First-principles data

According to r2SCAN+rVV10, the reaction Co(Me2amd)* + Cl* + H(Me2amd)(g) → Co(Me2amd)2* + HCl(g) (Me2amd = N,N'-dimethylacetamidinate) at a top Co atom (originally bonded to 5 Cl) on (10-14) facet of CoCl2 (surface unit cell of 1.49 nm²) (remark: not checked against measurements; another spin state is close in energy) has an energy of reaction for ligand uptake of 0.41 eV.

At the ωB97X-D3(BJ) level, gaseous FeCpCl⁺ (quartet, cation of: chloro(cyclopentadienyl)iron) (remark: a ground state's spin is unsure) shows an E_ZPE of 2.270 eV.

According to harmonic transition-state theory on optB88-vdW//rev-vdW-DF2, the splitting of SiFCH3* into CH3* and SiF* on the CoSi2(111) surface with silicon as the outermost layer (remark: the same calculation in rev-vdW-DF2 missed its lab check on barriers) has a log10(kf/s⁻¹) at 200 °C of -2.2, a log10(kf/s⁻¹) at 300 °C of 0.3, a log10(kf/s⁻¹) at 400 °C of 2.1 and a log10 of the site-normalized backward rate constant in s⁻¹ at unit coverages, 300 °C of 3.3.

At the ωB97X-D3(BJ) level, gaseous SiCl3(NHtBu)⁺ (doublet, cation of: (tert-butylamino)trichlorosilane) shows a Si(center)–Cl(ligand) distance of 1.993 Å, a distance between the silicon and nitrogen atoms of 1.823 Å, a smallest Cl–Si–Cl bond angle of 113 °, a largest chlorine–silicon–chlorine bond angle of 114 °, a smallest Cl–Si–N bond angle of 103 ° and a largest Cl–Si–N bond angle of 107 °.

At the r2SCAN ΔSCF level, a Ga atom (with a share of the trapped electrons; neighbours O at 1.90, 1.98, 2.03 and 2.18 Å; nearest metal Ga at 2.53 Å; 1.55 Å from the defect) at an O vacancy holding one H (charge -1; as H on metal; the missing O was bonded to 3 Ga; nearest metals Ga at 1.4 Å, Ga at 1.6 Å, Ga at 2.2 Å, Ga at 3.4 Å and Zn at 3.4 Å) in amorphous gallium zinc oxide with an atomic Ga:Zn ratio of 2:1 (remark: not checked against measurements; a learned potential made the glass; metals trap two of the electrons, and in HSE06 such forms are almost never as stable as charge +1; without the cell's charged background, about 0.2 eV higher per unit of positive charge) shows a Ga 2p core-level binding energy shift relative to the Ga average in the defect-free film of -0.43 eV.

According to BEEF-vdW on rescaled rev-vdW-DF2 geometries, substitutional In at the Ta site 4.2 Å below the Si-terminated TaSi2(10-12) surface (remark: the same calculation in rev-vdW-DF2 missed its lab check on pure metals) has a formation energy of substitutional In at the Ta site relative to InH3(g) − 3/2 H2(g) and Ta(s) of 2.62 eV.

According to LDA on rescaled PBEsol geometries, the step along [1-11] on the (110) surface of Ta [Im-3m, no. 229] (vicinal model: unreconstructed (4 3 -1), single-height steps, terrace width = 9.4 Å) (remark: the same calculation in r2SCAN+rVV10 missed its lab check) has a ledge formation energy per edge repeat unit of 526 meV and a step line energy of 186.5 meV/Å.

At the optB88-vdW//rev-vdW-DF2 level, Si-terminated hexagonal MoSi2(10-11) with adsorbed SiH3Br (remark: the same calculation in rev-vdW-DF2 missed its lab check on binding energies) shows a harmonic-oscillator adsorption free energy at 10 Pa, 200 °C of 0.66 eV, a harmonic-oscillator adsorption free energy at 10 Pa, 300 °C of 0.87 eV and a harmonic-oscillator adsorption free energy at 10 Pa, 400 °C of 1.09 eV.

According to DFT-r2SCAN, tetragonal (P42/nmc) HfO2 with Al on 12.5% of the cation sites and compensating vacancies on 3.12% of the O sites, with the dopants filling adjacent cation planes in turn, normal to the polar phase's b axis (stress-free, Hf28Al4O62 cell) (remark: not checked against measurements) has a shortest pseudocubic lattice parameter of 5.014 Å, an intermediate pseudocubic lattice constant of 5.057 Å and a largest pseudocubic lattice parameter of 5.124 Å.

According to optB88-vdW//r2SCAN+rVV10, the reaction RuCpEt(CO)2 → Ru(C5H5)Et(CO)* + CO* (RuCpEt(CO)2 = dicarbonyl(cyclopentadienyl)(ethyl)ruthenium) on bare C54 TiSi2(001) surface (1.57 nm² surface unit cell) (remark: r2SCAN+rVV10 missed its lab check on barriers; a higher saddle may lie on the way; includes a rearrangement of the surface; other bonds change too; the adsorbed molecule has a nearly broken bond; the slab has a lower form) has an activation barrier from the adsorbed state of 0.12 eV.

At the HSE06-D3//r2SCAN+rVV10 level, fluorinated m-ZrO2(-111) (18.0 F/nm²) with adsorbed H2O2 (intact molecule, surface coverage 0.75 nm^-2) (remark: not checked against measurements; the surface is metastable, as it has a lower form; a bond of the surface opens) shows a ΔE_ads (negative means binding) of -0.98 eV.

At the LAK + Boltzmann transport with a constant relaxation time level, Li7Pb2 [P-3m1, no. 164] (r²SCAN geometry) (remark: the same calculation in r2SCAN missed its lab check on Hall coefficients for a constant mean free path; so anisotropic that a polycrystal's value can lie far from the mean) shows an ordinary RH (B ∥ a, B → 0, 295 K) of 7.71 ×10⁻¹⁰ m³/C, an ordinary part of the weak-field Hall coefficient at 295 K for H//c (RH < 0 if electron-like) of 9.26 ×10⁻¹⁰ m³/C and a low-field ordinary Hall constant at 295 K, averaged over field directions (positive if hole-like) of 8.22 ×10⁻¹⁰ m³/C.

At the DFT-r2SCAN level, an O atom (bonded to 1 In, 1 Ga and 1 Zn; 2.50 Å from the defect) at interstitial H (charge -1; as a hydroxyl; nearest metals Ga at 2.4 Å, In at 2.6 Å, Ga at 2.7 Å, Ga at 2.9 Å and Zn at 3.1 Å) in a-InGaZnO4 cooled at a rate of 3 × 10¹² K/s (remark: such values missed their lab check; a learned potential made the glass; metals trap two of the electrons, and in HSE06 such forms are almost never as stable as charge +1) shows a C_Q(¹⁷O) of -5.09 MHz and an electric field gradient asymmetry parameter of 0.87.

At the ωB97M(2)//PBE0-D3(BJ) level, the gas-phase reaction Lu(OtBu)3 → Lu(OH)(OtBu)2 + Me2C=CH2 (remark: not checked against measurements) shows a ΔH‡ (298 K), one step of 272.6 kJ/mol.

At the ωB97X-D3(BJ) level, gaseous GaF3(PMe3)⁻ (doublet, in loosely held pieces, anion of: trifluoro(trimethylphosphine)gallium) shows a Hirshfeld partial charge on gallium of 0.26 e, a q_Hirshfeld per F atom of -0.39 e, a net Hirshfeld spin population at the Ga site of 0.79 and a Hirshfeld spin population per F atom of 0.07.

According to r2SCAN+SOC + Boltzmann transport with a constant mean free path, ZrOsSi [Pnma, no. 62] (geometry optimized at the r²SCAN level, axis convention b < a < c) (remark: not checked against measurements; it has a gap, or nearly one, in some functional, so may be no metal) has a transverse orbital magnetoresistance ratio averaged over three axes for field times mean free path of 100 T nm of 3.0 %, a transverse orbital magnetoresistance ratio averaged over three axes for field times mean free path of 1000 T nm of 110 %, a longitudinal Lorentz-force magnetoresistance Δρ/ρ0 (three-axis mean, B × mean free path = 100 T nm) of 0.36 % and a longitudinal Lorentz-force magnetoresistance Δρ/ρ0 (three-axis mean, B × mean free path = 1000 T nm) of 4.7 %.

According to RPBE on r2SCAN geometries, a recoiling C atom in SiC [F-43m, no. 216] (E_PKA = 46.9 eV, single run, coordination 4 Si, 184-atom box, 0 K, recoil angle ≈3° to [-1-1-1] and 3° to a PKA-to-neighbor bond vector, impact parameter b = 0.1 Å for Si 1.9 Å ahead) (remark: not checked against measurements) has a stored defect energy after relaxation of 14.06 eV.

According to LAK on r2SCAN geometries, an O atom (bonded to 3 In and 1 Ga at 2.09 to 2.13 Å) in amorphous indium gallium oxide with an atomic In:Ga ratio of 3:1 (no defects, quench #1) (remark: such values missed their lab check; a learned potential made the glass) has a C_Q(¹⁷O) of 1.61 MHz.

At the r2SCAN+rVV10 level, the reaction N-H* + AlMe2(OiPr) → N-AlMe(OiPr)* + CH4 (AlMe2(OiPr) = isopropoxodimethylaluminium) on a-Si3N4 slab terminated by NH2 (4.3 nm⁻²) and NH (4.3 nm⁻²) (1.16 nm² surface unit cell) (remark: not checked against measurements; its edge-sharing tetrahedra may be unusually reactive; one patch of a glass that a learned potential made; the slab has a lower form) shows a reaction energy with the products still adsorbed, referenced to the separated reactants of -2.47 eV, an overall reaction energy, separated reactants to separated products of -2.37 eV and a gaseous product desorption energy of 0.10 eV.

According to DFT-r2SCAN, a-Ga-Zn-O (Ga:Zn = 1:2) containing an H_i defect (site mean) (remark: a learned potential made the glass; not checked against measurements; the RPA puts such levels lower in energy; some of its traps are shallow in r2SCAN, and may ionise in a larger cell) has a transition level ε(+1/-1) measured down from the CBM of -0.57 eV and a +1/-1 defect level depth below the conduction band edge (positive = below EC), after any hop to a lower-energy site in each charge state of -0.56 eV.

At the ωB97X-D3(BJ) level, the gas-phase reaction Al(CH3CH(CH3)O)(CH3)2 + HOSiH2OSiH2OH → Al(OSiH2OSiH2OH)(CH3)2 + CH3CH(CH3)OH (second reactant: a molecular model of a pair of neighbouring silanols; surface modeled: silica) shows a length of the new hydrogen–oxygen bond in the second reaction product of 0.96 Å and a Mayer bond index for the H-O bond formed in the second product of 0.98.

At the r2SCAN-D4//ωB97X-D3(BJ) level, the gas-phase ion-pair formation e⁻ + Zr(iPr)(OMe)3 → Zr(OMe)3⁺ + iPr⁻ + e⁻ (remark: not checked against measurements) shows a thermodynamic threshold energy at 0 K of 8.69 eV.

According to optB88-vdW//rev-vdW-DF2, Al(C2H5)Br2 on Al-terminated Al3Ti(110) (remark: the same calculation in rev-vdW-DF2 missed its lab check on binding energies; some starts fell apart, so it may be short-lived) has a harmonic-oscillator adsorption free energy at 10 Pa, 200 °C of -0.54 eV, a harmonic-oscillator adsorption free energy at 10 Pa, 300 °C of -0.27 eV and a harmonic-oscillator adsorption free energy at 10 Pa, 400 °C of 0.01 eV.

At the optB88-vdW//rev-vdW-DF2 level, the reaction AlH3(N(CH3)3)* → AlH2(N(CH3)3)* + H* on Al/Sc-terminated Al3Sc(111) precovered with 6.9 Cl per nm² (1.16 nm² cell) (remark: the same calculation in rev-vdW-DF2 missed its lab check on clean surfaces' barriers; an adsorbed state may be short-lived; it may split as it lands) shows an Ea from the adsorbed reactant of 0.30 eV.

At the rev-vdW-DF2 on r2SCAN+rVV10 geometries level, one Ar atom in Si2N2O glass (in the ring of 6 Si, 5 N and 1 O forming one cell's limiting constriction, whose centre lies 1.56 Å from the nearest atom of the undistorted network, shortest contact 2.23 Å for Ar···O) (remark: not checked against measurements; a learned potential made the glass) shows an ETS − E_gas for permeation (TS: highest point of the easiest path through the glass, gas: free-gas reference state) of 5.99 eV.

At the DFT-r2SCAN level, C at the Cu(111)/TiN(111) coincidence interface with Ti-terminated TiN (Γ = 1/0.66 atoms/nm², 4:3 interface supercell, twisted by 30°, TiN lattice strained -2.4% and -2.4%) (remark: this method missed its lab check; an idealized interface, with no sites tried inside the TiN; the conductor would break within itself first) shows a ΔW_sep per solute atom (Rice-Wang), solute on the TiN fracture surface, negative for embrittlement of -0.17 eV and a change in work of separation per unit area, solute on the TiN fracture surface of -0.04 J/m2.

At the r2SCAN+rVV10 level, the band of the antisymmetric stretch of H bonded to two Si (one mode per cell) at the reacting site after the step Si2H6(g) → Si2H5* + H* (at the two atoms of one dimer (bare Si and bare Si)) on clean Si0.75Ge0.25(001)-2×1 (2.4 nm² supercell) (remark: the product may have lower forms) shows a wave number (harmonic) of 1777 cm^-1 and a harmonic wavenumber with deuterium substituted for hydrogen of 1272 cm^-1.

According to r2SCAN-D4//ωB97X-D3(BJ), the EI fragmentation Pt(CO)3(PH3) + e⁻ → [PH3]⁺ + Pt(CO)3 + 2e⁻ (gas phase) (remark: not checked against measurements) has a thermodynamic threshold energy at 0 K of 10.42 eV.

At the LAK on r2SCAN geometries level, InAs (F-43m) with Si on 6.25% of the In sites (1.1×10²¹ cm⁻³) (periodic array of neutral dopants, at the undoped r2SCAN+rVV10 lattice, no spin-orbit coupling) (remark: the same calculation in HSE06 missed its lab check) shows a calculated Δ(EC − EV) of the pristine host with the same density n of jellium-compensated electrons of -0.014 eV.

According to scalar-relativistic ωB97M-V, a pair of neutral K and Ga atoms in vacuum (lowest-energy state found, zero impact parameter, as a function of c.m. collision energy) (remark: not checked against measurements) has an apsis of the collision at 1000 eV of 0.518 Å and an apsis of the collision at 3000 eV of 0.3469 Å.

At the DFT-HSE06 level, polar orthorhombic (Pca21) Hf0.5Zr0.5O2 with Y on 6.25% of the cation sites, Ga on 6.25% of the cation sites and compensating vacancies on 3.12% of the O sites (stress-free, one quasi-random Hf14Zr14Y2Ga2O62 cell) (remark: not checked against measurements; the cell is held, and may deform if free) shows an average ion-clamped dielectric constant ε∞ of 4.41.

According to PBE0-D3(BJ)//ωB97X-D3(BJ), the gas-phase dissociative electron attachment e⁻ + ZnEt2(py) → ZnEt(py)⁻ (as loosely held pieces) + C2H5 (py: pyridine) (remark: not checked against measurements) has a thermodynamic threshold energy at 0 K of 2.05 eV.